low-density a-InGaZnO4 model with ρ = 5.53 g·cm⁻³, O atom (neighbours In at 2.04 Å (which has 5 O), In at 2.10 Å (5 O), In at 2.11 Å (6 O)), melt-quench model no. 2, without defects, 1 eV smearing, energy calibration from the experimental ZnO peak position; LAK with a full core hole on r2SCAN geometries (remark: not checked against measurements; a learned potential made the glass); O K-edge absorption intensity at the top of peak 1 of 3 (as a cross section): 1.32 Mb; cross section at the 2nd of 3 maxima in the O K-edge NEXAFS: 0.54 Mb; O K-edge absorption cross section at the 3rd of 3 peaks: 0.61 Mb
gaseous SiCl2(PH3), name: dichloro(phosphine)silicon; ωB97M-V//ωB97X-D3(BJ); Si 3s weight in the hole orbital created by vertical ionization: 31 %; Cl 3p weight in the hole orbital created by vertical ionization: 28 %; Si 3p weight in the hole orbital created by vertical ionization: 28 %; P 3p weight in the hole orbital created by vertical ionization: 6 %; rms radius of the hole orbital for vertical ionization: 2.0 Å
amorphous HfO2 film on amorphous In3GaZn2O8, Hf atom (bonded to 8 O at 2.01 to 2.80 Å; 2.2 Å into the amorphous HfO2 from the interface) in a stack; PBEsol ΔSCF on HSE06 geometries (remark: atoms' shifts narrowly missed their lab check; one small model of the interface; the frozen core made Hf's shifts 21% too large in test molecules); ΔEB(Hf 4f) referenced to the average line position inside the a-HfO2 layer: -0.42 eV; initial-state component of the hafnium 4f chemical shift from the mean peak position inside the amorphous HfO2: -0.38 eV; final-state term of ΔEB(Hf 4f) relative to the mean line inside the a-HfO2: -0.04 eV
OH-terminated α-cristobalite SiO2(101) bearing 4.9 single Si–OH groups per square nanometer, F atom (in F5W; bonded to W; accepting an H bond from O; one of 5 alike) of the adsorbed product of the step O-H* + WF6 → O-WF5* + HF, areal coverage of 0.61 per square nanometer; r2SCAN+rVV10 (remark: the product may have lower forms); d_F-W: 1.86 Å; hydrogen-bond distance to the H of the donor O–H group: 1.98 Å; z coordinate relative to the highest non-hydrogen atom of the slab without adsorbate: 1.6 Å
wurtzite AlN, O–vacancy complex (O_{N}–V_{Al}), charge -1, spin 1/2, about C1 symmetry, nucleus: Al with 4 N at 1.87 to 1.90 Å, 1.87 Å from the atom with the most spin; r2SCAN on HSE06 geometries; ²⁷Al nuclear quadrupole coupling constant (NQCC): 3.53 MHz; net unpaired spin inside the atomic Voronoi polyhedron: -0.003 electrons
gas-phase reaction Zr(OEt)4 → Zr(OEt)3 + OEt; a collision-limit estimate on CCSD(T)//PBE0-D3(BJ) (remark: not checked against measurements); upper-limit estimate of log10(k∞ / s⁻¹) at T = 200 °C: -31.3; upper-limit estimate of log10(k∞ / s⁻¹) at T = 300 °C: -22.0; upper-limit estimate of log10(k∞ / s⁻¹) at T = 400 °C: -15.5
monoclinic HfO2 [P21/c], As on Hf's site, charge -1, no free-carrier scattering, averaged over directions; PBEsol (partly with r2SCAN force constants) + T-matrix and Boltzmann transport (remark: the same calculation in r2SCAN missed its lab check on dopants that give free carriers; the defect's scattering is probably a little low; the host's anharmonic force constants fit less well than usual); lattice thermal conductivity (LTC) with 1 × 10^17 defects/cm^3 at T = 300 K: 13.1 W/m-K; phonon heat conductivity for 1 × 10¹⁸ defects per cubic centimetre at 300 K: 13.1 W/m-K; phononic thermal conductivity at 300 K with 1 × 10¹⁹ defects per cubic centimetre: 13.0 W/m-K; κph (T = 300 K, N_def = 1 × 10²⁰ cm⁻³): 11.9 W/m-K; phonon thermal conductivity at 300 K and a defect density of 1 × 10²¹ cm⁻³: 7.82 W/m-K
180-degree domain wall lying in (010) in ferroelectric Pca21 ZrO2, with the tetragonal pattern reversed and the polar layers in register, which is locally Pbca, strained across the polar axis by 0% along a and +1.5% along b; HSE06 on r2SCAN+rVV10 geometries (remark: not checked against measurements); domain wall energy: 13.4 mJ/m²; barrier for the whole domain wall to move one step, with oxygen crossing the cation plane: 238.1 mJ/m²
YAlO3 in its ilmenite form, vanishing stress tensor; r2SCAN+rVV10 (remark: not checked against measurements; the ilmenite-type cell's phonons weren't tested); energy difference ΔE relative to the perovskite structure: 1008.9 meV per formula unit
scission of surface-bound Rh(C2H5)(PF3)2 into surface-bound Rh(PF3)2 and C2H5 on Rh(111); rev-vdW-DF2 (remark: this method missed its lab check); energy barrier for the surface reaction from the adsorbed initial state: 0.47 eV
hcp Pb; r2SCAN + SOC (remark: not checked against measurements; the phonons aren't converged; the lattice has imaginary phonons at 295 K in one or more functionals); resistivity–mean free path product for transport along a, constant-λ approximation: 9.28 ×10⁻¹⁶ Ω m²; ρ₀λ product along c (constant mean free path approximation): 9.10 ×10⁻¹⁶ Ω m²; direction-averaged ρ₀λ product (constant mean free path approximation): 9.22 ×10⁻¹⁶ Ω m²
CH3CCH3* → CH3CCH2* + H* on N/Ti-terminated TiN(100); harmonic transition-state theory on optB88-vdW//rev-vdW-DF2 (remark: the same calculation in rev-vdW-DF2 missed its lab check on barriers); log10(k1/s⁻¹), forward step, T = 200 °C: 5.5; log10(k1/s⁻¹), forward step, T = 300 °C: 7.1; log10(k1/s⁻¹), forward step, T = 400 °C: 8.2; log10 of the backward rate constant in site⁻¹ s⁻¹ at 300 °C and unit coverages: 5.6
insertion reaction SnCl4 + SiH2 → Sn(SiH2Cl)Cl3 in the gas phase; ωB97X-D3(BJ); reaction entropy ΔSr (298 K, 1 bar): -134.3 J/(mol K); zero-point energy correction to the reaction enthalpy: 16.5 kJ/mol
gaseous V(OtBu)4; PBE0-D3(BJ); V-L bond length (L bound through O): 1.772 Å; IAO atomic charge at the V center: 1.48 e; Q_Bader of the central V: 2.16 e
bare Ru(0001), inhibitor layer of C6H6 (bound by C6H6 → C6H6*), 1.57 nm² cell, 0.6 molecules per nm²; transition-state theory on rev-vdW-DF2//r2SCAN+rVV10 (remark: r2SCAN+rVV10 missed its lab check on layers' densities and losses); log10 k_des (k_des in s⁻¹) for desorption of the intact molecule at 150 °C: -12.4; log10 k_des (k_des in s⁻¹) for desorption of the intact molecule at 250 °C: -6.8; log10 k_des (k_des in s⁻¹) for desorption of the intact molecule at 350 °C: -3.0; log10 k_des (k_des in s⁻¹) for desorption of the intact molecule at 450 °C: -0.3
Si-I, Zn at an interstitial site (Zn_{i}), global-minimum configuration found for each charge state; DD-r2SCAN; Ω_rel at q = 0: 9.6 Å3; slope of the defect formation energy versus biaxial strain in the (001) plane (tensile positive) for charge state 0: -75 meV/%; ∂E_form/∂ε for [110] uniaxial loading with free lateral relaxation, tensile strain positive, charge 0: -35 meV/%
the gas-phase ion-pair formation e⁻ + Mo(C4H6)(CO)2 → Mo(CO)2⁻ + 1,3-C4H6⁺ + e⁻, ligand: butadiene; PBE0-D3(BJ)//ωB97X-D3(BJ) (remark: not checked against measurements); thermodynamic threshold energy at 0 K: 10.45 eV
half-reaction [Sn(OH)5(H2O)]⁻(aq) + 2 H⁺(aq) + 2 e⁻ → [Sn(OH)3]⁻(aq) + 3 H2O; PBE0-D3(BJ)/SMD//B3LYP-D4 with no outer waters (remark: the same calculation in ωB97M-V/SMD missed its lab check; the method's mean absolute error on like measurements is 0.38 V); E°_red (vs. SHE): 0.33 V
EI fragmentation Pb(OH)4 + e⁻ → [OH]⁺ + Pb(OH)3 + 2e⁻ (gas phase); r2SCAN-D4//ωB97X-D3(BJ) (remark: not checked against measurements); thermodynamic threshold energy at 0 K: 15.24 eV
amorphous Al2O3 with 7.2 OH per nm², bis(tert-butylimido)bis(dimethylamido)molybdenum adsorbed on a full inhibitor layer of (dimethylamino)trimethylsilane (bound by SiMe3(NMe2) + H* → SiC3H9* + C2H7N; 2.7 per nm²), 1.11 nm² cell; optB88-vdW//r2SCAN+rVV10 (remark: not checked against measurements; crowded by its periodic images; one patch of a glass that a learned potential made; the slab has a lower form); molecular adsorption energy (negative if bound): -1.29 eV
Mo [Im-3m, cubic], C interstitial at the 1/2⟨111⟩ 71° mixed dislocation, Burgers vector b = 1/2⟨111⟩, ξ = ⟨111⟩, glide on (110), linear defect density of 1 per 8.1 Å; GGA-PBEsol; distance between C and its closest neighboring atom at the core: 2.08 Å; q_Löwdin(C) at the dislocation core: -0.76 e; separation between the most favourable binding site and the centre of the dislocation core: 1.6 Å; Voronoi excess volume of its most favourable core site before segregation: 6.3 %
amorphous Ga2O3, O atom (bonded to 3 Ga; 1.51 Å from the defect) at an O vacancy (charge +2; the missing O was bonded to 3 Ga; nearest metals Ga at 1.9 Å, Ga at 2.0 Å, Ga at 2.1 Å, Ga at 2.7 Å and Ga at 2.9 Å); LAK on r2SCAN geometries (remark: such values missed their lab check; a learned potential made the glass); ¹⁷O C_Q: 5.02 MHz
the gas-phase reaction TaF2 → TaF + F; ωB97M(2)//PBE0-D3(BJ) (remark: a ground state's spin is unsure; spin-orbit coupling is treated only roughly); bond-breaking enthalpy at 298 K: 652.1 kJ/mol
gas-phase dissociative electron attachment e⁻ + TiEt → Ti + C2H5⁻; CCSD(T)//ωB97X-D3(BJ) (remark: not checked against measurements; a ground state's spin is unsure); thermodynamic threshold energy at 0 K: 1.99 eV